Computed values

## CuPrSrSe3 (space group Pnma, orthorhombic)
the study of doping limits (r2SCAN, against HSE06's band edges) results
n-type doping limit below the conduction-band bottom: 0.36 eV
p-type doping limit above the valence-band top: 0.36 eV

## BaGe2O5 (space group Cmce, orthorhombic)
QSGW with the vertex results
band gap by QSGW with the vertex: 5.87 eV
least direct gap by QSGW with the vertex: 5.87 eV

## Be2Nb3B2 (space group Immm, orthorhombic)
DFT-r2SCAN results
volume: 11.3 Å³/atom

## K2NiF4-type Rb2MgF4 (space group I4/mmm)
DFT-HSE06 results
calculated band gap: 8.60 eV

## ordered Cd0.2Zn0.8O (space group I-4m2, tetragonal)
DFT-r2SCAN results
density: 5.97 g/cm³
energy above competing phases: 37 meV/atom
cohesive energy: 3.61 eV/atom

## Zr8O7Se9 (space group R3, rhombohedral), no spin
r2SCANh results
calculated band gap: 2.20 eV

## Li4Co2Si3O10 (space group C2/c)
r2SCAN+U results
bulk modulus: 92 GPa

## Rb2TiTeO6 (space group R3)
DFT-HSE06 results
calculated band gap: 4.00 eV

## Cd2GeS4 (space group I-4)
DFT-r2SCAN results
density: 4.22 g/cm³
energy above competing phases: 13 meV/atom
cohesive energy: 3.16 eV/atom

## Fe2Mn13 (space group C2/m, monoclinic), elements: metals
DFT-r2SCAN results
energy of the cheapest swap of two unlike atoms: -0.10 eV

## Nb16V15O80As (space group Cm, monoclinic)
DFT-r2SCAN results
magnetic moment: 0.00 μB/atom

## rock-salt BaO (space group Fm-3m), (100) surface
DFT-r2SCAN results
surface energy: 0.39 J/m2

## luzonite-type In0.75Ga0.25As (space group P-43m, cubic), zinc dopant on a gallium site (ZnGa)
the study of a defect (r2SCAN+rVV10, against HSE06's band edges) results
defect's formation energy in mid-gap, under the growth that favours it: 0.13 eV

## La2PbTe4 (space group I-42d, tetragonal)
r2SCAN+rVV10 results
formation energy: -1.45 eV/atom

## VRuTe3 (space group P21/m, monoclinic)
r2SCAN+rVV10 results
formation energy: -0.24 eV/atom

## Sn3AlZr5(11-22) surface (space group P63/mcm, hexagonal)
DFT-r2SCAN results
work function: 3.97 eV

## ReWB(113) surface (space group Fmmm, orthorhombic)
DFT-r2SCAN results
work function: 5.00 eV

## AuGeSe (space group Pbcn, orthorhombic)
r2SCAN+D4 results
bulk modulus: 50 GPa

## CsCl-type ZnSm
DFT-r2SCAN results
remark: 4f moments left out; the magnetic order is undecided
largest atomic moment: 0.08 μB
magnetisation: 0.05 T
size of the spin polarisation at Fermi level: 10 %
lead of parallel spins over the best other order: 0.0 meV per magnetic atom
observed: saturation moment per atom = 0.035 μB (CsCl type)

## Pd3LiSi2(121) surface (space group Imm2, orthorhombic)
DFT-r2SCAN results
surface energy: 1.30 J/m2

## TaCr3Al24Ca16O64 (space group I-4, tetragonal)
DFT-r2SCAN results
volume: 14.9 Å³/atom

## GeSeS (space group P21/c, monoclinic)
an optimally tuned hybrid with spin-orbit coupling results
calculated band gap: 3.13 eV

## W2InNaO8 (space group P2/c, monoclinic)
DFT-HSE06 results
calculated band gap: 4.80 eV

## inverse perovskite Ba3SiO, start: r²SCAN
G₀W₀@r2SCAN results
least direct gap by G0W0 from r2SCAN: 0.79 eV
excess of the least direct gap over the band gap by G0W0 from r2SCAN: 0.00 eV

## Sn2HgMgAs4 (space group I-4, tetragonal), start: HSE06
G₀W₀@HSE06 results
least direct gap by G0W0 from HSE06: 0.56 eV
excess of the least direct gap over the band gap by G0W0 from HSE06: 0.00 eV

## GaHf3C (space group Cmcm, orthorhombic), interstitial phosphorus (P_i)
DFT-r2SCAN results
remark: with one C atom pushed out of its site
volume that one added P atom takes up: 17.7 Å³

## YGe3(131) surface (space group Cmcm, orthorhombic)
DFT-r2SCAN results
remark: on (131), next to Ge and Y
barrier to splitting adsorbed H2 in r2SCAN: 0.64 eV
barrier to splitting gaseous H2 in r2SCAN: 0.425 eV
energy of H2's fragments side by side in r2SCAN: 0.02 eV
transition-state energy for splitting H2 in r2SCAN: 0.43 eV

## Fe8Cu16GeSi7Se32 (space group C2, monoclinic)
DFT-r2SCAN results
largest atomic moment: 3.29 μB
magnetisation: 0.00 T
lead of parallel spins over the best other order: -15 meV per magnetic atom

## BeCdTe2(102) surface (space group I-42d, tetragonal)
r2SCAN+rVV10 results
surface energy: 0.45 J/m2

## Hf6CuN4 (space group Cmcm, orthorhombic)
DFT-r2SCAN results
bulk modulus: 223 GPa

## GaN3H9F3 (space group P21/c, monoclinic)
r2SCAN+rVV10 results
formation energy: -1.11 eV/atom

## Al2Mg5 (space group Ibam, orthorhombic)
DFT-r2SCAN results
density: 1.96 g/cm³
energy above competing phases: 33 meV/atom
cohesive energy: 2.23 eV/atom
states at Fermi level: 0.37 per eV per atom